Simulation summary

[HSE06] Rh3V [Pm-3m, cubic]: lowest optical-branch frequency at the BZ center (negative for an imaginary mode) = 121.0 cm-1